melt-quenched amorphous InGaZnO4 (quench rate 270 K/ps), In atom (bonded to 5 O; 3.04 Å from the defect) at an O vacancy (charge 0; the missing O was bonded to 1 In, 1 Ga and 1 Zn; nearest metals Ga at 1.6 Å, In at 2.4 Å, Zn at 2.5 Å, Zn at 2.8 Å and In at 3.0 Å) | r2SCAN (remark: such values missed their lab check, which had only other elements; a learned potential made the glass; it may ionize in a larger cell) | C_Q(¹¹⁵In): -193 MHz | ηQ: 0.78